DFT results

Crystal & Symmetry & Theory & Result \\
\hline
PbSnSTe & R3m & PBE & cell parameter a 4.388 angstrom; unit-cell edge length c 21.63 angstrom; crystal density 6.707 g/cc; average distance from each atom to its closest neighbor 3.018 angstrom; shortest center-to-vertex distance in the Sn coordination polyhedron 3.053 angstrom; maximum distance from Sn to its first-shell neighbors 3.114 angstrom \\
TiAlO3 & R32 & PBEsol & cell parameter a 4.991 angstrom; unit-cell edge length c 13.10 angstrom; crystal density 4.330 g/cc; average distance from each atom to its closest neighbor 1.929 angstrom; minimum pair distance r$_{min}$ around Al sites 1.874 angstrom \\
Na$_4$NiO$_3$ & Cc & PBE+U & cell parameter a 11.08 angstrom; cell parameter along the b axis 5.792 angstrom; unit-cell edge length c 8.154 angstrom; conventional unit cell angle β 114.1 ° \\
Cs$_2$AgSbI$_6$ & P4/mmm & PBE & cell parameter a 6.054 angstrom; unit-cell edge length c 12.43 angstrom; crystal density 4.581 g/cc; average distance from each atom to its closest neighbor 3.225 angstrom; shortest center-to-vertex distance in the Sb coordination polyhedron 3.020 angstrom; maximum distance from Sb to its first-shell neighbors 3.027 angstrom \\